Task: estimate the HSE result for TaNbO5 (Cm).
Answer: bulk modulus B 70 GPa